Simulation summary

Calculations on the (0001) facet of hexagonal O6Ru2Sr [P63/mcm, no. 193] (terminated by half a plane of Sr over 3 O, from the bulk band edges) with DFT-HSE06 yield a valence band maximum below the vacuum level of 4.64 eV.

Calculations on the (11-20) facet of rhombohedral BiFeO3 [R3c, no. 161] (terminated by O over O and O, from the bulk band edges) with r2SCAN+U yield a valence band maximum below the vacuum level of 6.73 eV.